1. YIn3C3 (P63/mmc): DFT-PBEsol E$_{form}$ 0.47 eV atom⁻¹